Sc4BBrCl4 (010) surface in C2/m, thickness t = 7.1 Å by HSE06 (remark: doubtful: it includes the strain energy of another functional's geometry) => surface energy γ 0.92 J m-2
Sc3AlO6 in Cmc21, S_O (site 2 of 4), doped with 8.33% sulfur by r2SCAN+rVV10 => computed largest energy gap near the Fermi level 4.072 eV, computed highest occupied to lowest unoccupied eigenvalue gap 4.072 eV
TaPd3 (100) surface in P21/m, thickness t = 9.5 Å by LDA => mean density of states in a window of roughly ±0.2 eV centred on E_F 0.632 states/eV per atom
CsVP2S7 in C2 by r2SCAN => maximum spin magnetic moment on a single atom 1.856 μB
Sr3Au2Sn2 (001) surface in C2/m, thickness t = 7.6 Å by r2SCAN => mean density of states in a window of roughly ±0.2 eV centred on E_F 0.871 states/eV per atom
Zr2CoNi (010) surface in P21/m, thickness t = 6.0 Å by r2SCAN => work function φ 3.99 eV
CrRh2Ni5 in Pbam, v_Ni^{0} (site 1 of 3), supercell size: 32 atoms by r2SCAN (remark: doubtful: the cells may be in different spin or electronic states, so their differences needn't come from the stated change) => net μ_spin per cell 20.18 μB
Ca2MgAsSb in Cmc21 by PET-OMat-S (machine-learned potential) => Hill shear modulus 24.57 GPa, polycrystalline Young's modulus (Hill) 61.08 GPa, ν (Hill average) 0.243, polycrystalline P-wave velocity 4.527 km s⁻¹, aggregate shear-wave velocity V_S 2.638 km s⁻¹, Debye characteristic temperature from elastic data 285.8 K
melilite-type Be2Pr2GeO7 (100) surface, thickness t = 3.8 Å by r2SCAN (remark: not the ground state) => net magnetization 0.33 Bohr magnetons per atom
ZrIr6Al5 in Cmmm by OFR2 (remark: doubtful: it includes the strain energy of another functional's geometry) => E_form -0.92 eV/atom
Ba3In2Sn3 in Cmcm by PET-MAD-S 1.6 (machine-learned potential) => E_form -0.72 eV/atom
TaW2 in P21/m by r2SCAN => mean density of states in a window of roughly ±0.4 eV centred on E_F 0.461 states/eV per atom, Hill shear modulus 127.1 GPa, polycrystalline Young's modulus (Hill) 330.8 GPa, ν (Hill average) 0.302, polycrystalline P-wave velocity 4.930 km s⁻¹, aggregate shear-wave velocity V_S 2.627 km s⁻¹
CaBiO2Cl in P21/m by vdW-DF3-opt1 => computed minimum direct band gap 3.854 eV
HfZrTiTe4Se2 in Cm by optPBE-vdW (remark: doubtful: it includes the strain energy of another functional's geometry) => E_form -0.97 eV/atom
Nb2CoSi2 (001) surface in C2/m, thickness t = 15.9 Å by HSE06 => computed bandgap 0.00 eV
CrO2F2 in P21/c, vanadium atom occupying a chromium lattice site, substitution level 1/8 by HSE06 => net μ_spin per cell 1 μB, maximum spin magnetic moment on a single atom 0.653 μB
Fe4Pt5 (110) surface in I4/mmm, thickness t = 11.4 Å by MEAM (force field) => surface energy γ 2.49 J m-2
MnFeCo4Ni4 in Pmm2 by r2SCAN => mean density of states in a window of roughly ±0.4 eV centred on E_F 0.871 states/eV per atom, electron spin polarization in an energy window around E_F -65.88 %, maximum spin magnetic moment on a single atom 3.468 μB
Nb4CrSi3, thin (101)-oriented layer, thickness ≈ 9 Å by PBEsol => lattice parameter a 7.376 Å, lattice constant b 7.376 Å, mean nearest-neighbor separation 2.487 Å, thickness d from the bottommost to the topmost atom 7.408 Å
MgMnF4 in C2/c by PBEsol+DMFT => computed bandgap 7.16 eV
LaYTiO5 in P1, neutral Ti vacancy, 32-atom cell, from the pure elements by r2SCAN+rVV10 => defect formation energy 15.97 eV
Bi2Se3 (100) surface in P21/m, thickness t = 14.4 Å by WC => IP 5.59 eV
Na2PtI6 in R-3, 2D sheet, 1 monolayer by LDA => IP 6.51 eV
Y4Pd3Ge in Pmm2 by r2SCAN+D3(BJ) => mean density of states in a window of roughly ±0.4 eV centred on E_F 0.646 states/eV per atom